{"formula": "rhombohedral Ti2AgAl3", "sg": "R-3m, rhombohedral", "xc": "r²SCAN", "average spin moment ms per Ti site including the moments it induces [μ_B]": 0.93}
{"formula": "A15 Cr3Si", "xc": "r²SCAN", "remark": "With all its spins parallel, the crystal lies 8.0 meV per spin above this order in r2SCAN, which is far less than in the model. So its spins don't follow the model, and none of these values can be relied on", "average spin moment ms per Cr site including the moments it induces [μ_B]": 0.96}
{"formula": "FePtO2", "sg": "R-3m", "xc": "r²SCAN", "average spin moment ms per Fe site including the moments it induces [μ_B]": 4.74}
{"formula": "GdLu3S6", "sg": "P21/m", "xc": "r²SCAN", "average spin moment ms per Gd site including the moments it induces [μ_B]": 7}
{"formula": "VF4", "sg": "I4/mmm", "xc": "r²SCAN+U+rVV10", "average spin moment ms per V site including the moments it induces [μ_B]": 1}
{"formula": "V2GeN", "sg": "P63/mmc", "xc": "r²SCAN", "remark": "With all its spins parallel, the crystal lies 45 meV per spin above this order in r2SCAN, which is far less than in the model. So its spins don't follow the model, and none of these values can be relied on", "average spin moment ms per V site including the moments it induces [μ_B]": 1.16}
{"formula": "Ca2FeO3Cl", "sg": "P4/nmm", "xc": "r²SCAN", "average spin moment ms per Fe site including the moments it induces [μ_B]": 4.68}
{"formula": "hexagonal ZrMnGe", "sg": "P-62m, hexagonal", "xc": "r²SCAN", "average spin moment ms per Mn site including the moments it induces [μ_B]": 2.87}
{"formula": "hexagonal AgNiSe2", "sg": "P63/mmc, hexagonal", "xc": "r²SCAN", "average spin moment ms per Ni site including the moments it induces [μ_B]": 0.91}
{"formula": "monoclinic Mn2Sn3O8", "sg": "C2/m, monoclinic", "xc": "r²SCAN+U", "average spin moment ms per Mn site including the moments it induces [μ_B]": 5}
{"formula": "tetragonal Li2RhF6", "sg": "P42/mnm, tetragonal", "xc": "r²SCAN", "average spin moment ms per Rh site including the moments it induces [μ_B]": 1}
{"formula": "Ag3HfF8", "sg": "Pm-3m", "xc": "r²SCAN", "average spin moment ms per Ag site including the moments it induces [μ_B]": 0.33}
{"formula": "monoclinic MnPtPaO6", "sg": "C2/c, monoclinic", "xc": "r²SCAN", "average spin moment ms per Mn site including the moments it induces [μ_B]": 4}
{"formula": "orthorhombic Li2VCl4", "sg": "Cmmm, orthorhombic", "xc": "r²SCAN+U", "average spin moment ms per V site including the moments it induces [μ_B]": 3}
{"formula": "rhombohedral Mg2NbVO6", "sg": "R3, rhombohedral", "xc": "r²SCAN+U", "average spin moment ms per V site including the moments it induces [μ_B]": 2}
{"formula": "monoclinic LaFeWO6", "sg": "Pc, monoclinic", "xc": "r²SCAN", "average spin moment ms per Fe site including the moments it induces [μ_B]": 4.94}
{"formula": "tetragonal VMnIrGa", "sg": "I-4m2, tetragonal", "xc": "r²SCAN", "average spin moment ms per V site including the moments it induces [μ_B]": 1.4, "average spin moment ms per Mn site including the moments it induces [μ_B]": 3.19}
{"formula": "cubic CoAlCr4S8", "sg": "F-43m, cubic", "xc": "r²SCAN", "average spin moment ms per Co site including the moments it induces [μ_B]": 2.14, "average spin moment ms per Cr site including the moments it induces [μ_B]": 3.02}
{"formula": "orthorhombic K2EuI4", "sg": "Pbam, orthorhombic", "xc": "r²SCAN+U", "average spin moment ms per Eu site including the moments it induces [μ_B]": 6.95}
{"formula": "EuRhIn", "sg": "Pnma", "xc": "r²SCAN+U", "average spin moment ms per Eu site including the moments it induces [μ_B]": 7.12}
{"formula": "tetragonal CoPtSbO6", "sg": "P42nm, tetragonal", "xc": "r²SCAN+U", "average spin moment ms per Co site including the moments it induces [μ_B]": 4}
{"formula": "rhombohedral FrRhF6", "sg": "R-3, rhombohedral", "xc": "r²SCAN", "average spin moment ms per Rh site including the moments it induces [μ_B]": 2}
{"formula": "monoclinic SrFeP2O7", "sg": "P21/c, monoclinic", "xc": "r²SCAN+U", "average spin moment ms per Fe site including the moments it induces [μ_B]": 4}
{"formula": "HgNiCoF6", "sg": "P-31c", "xc": "r²SCAN+U", "average spin moment ms per Ni site including the moments it induces [μ_B]": 2, "average spin moment ms per Co site including the moments it induces [μ_B]": 3}
{"formula": "Li2MnSiO4", "sg": "Pc", "xc": "r²SCAN+U", "average spin moment ms per Mn site including the moments it induces [μ_B]": 5}
{"formula": "EuIr2P2", "sg": "P3221", "xc": "r²SCAN+U", "average spin moment ms per Eu site including the moments it induces [μ_B]": 6.99}
{"formula": "CrTiSnO6", "sg": "P42nm", "xc": "r²SCAN+U", "average spin moment ms per Cr site including the moments it induces [μ_B]": 2}